Rh₂BaSi₉ (C2/c, no. 15) | r2SCAN | B0 119 GPa